Simulation summary

Q: What does r2SCAN+rVV10 give for Ho2CdS4 (space group Fd-3m)?
A: The shortest Cd–S bond length is 2.55 angstrom and the shortest Ho–S bond length is 2.71 angstrom.

Q: What does r²SCAN give for scandium(III) tellurite (Sc2(TeO3)3) (space group P21/c, monoclinic)?
A: The shortest Te–O bond length is 1.87 angstrom and the shortest Sc–O bond length is 2.03 angstrom.

Task: estimate the r2SCAN+U result for Ni2ZnF6 (space group P42/mnm, tetragonal).
Answer: shortest Ni–F bond length 2.00 angstrom and shortest Zn–F bond length 2.02 angstrom

Q: What does r²SCAN give for RhLaP (space group I41md, tetragonal)?
A: The shortest Rh–P bond length is 2.39 angstrom and the shortest La–Rh bond length is 3.12 angstrom.

Q: What does r²SCAN give for MnSrLi3N3 (space group R-3, rhombohedral)?
A: The shortest Mn–N bond length is 1.76 angstrom, the shortest Li–N bond length is 2.06 angstrom and the shortest Sr–N bond length is 2.62 angstrom.

Q: What does r²SCAN give for γ-tin difluoride (space group P41212, tetragonal)?
A: The shortest Sn–F bond length is 2.08 angstrom.

Task: estimate the r2SCAN+U result for Ba2CrTaO6 (space group P63/mmc).
Answer: shortest Ta–O bond length 1.95 angstrom, shortest Cr–O bond length 1.96 angstrom and shortest Ba–O bond length 2.74 angstrom

Task: estimate the r²SCAN result for Al2Sr2O5 (space group Ima2, orthorhombic).
Answer: shortest Al–O bond length 1.75 angstrom and shortest Sr–O bond length 2.48 angstrom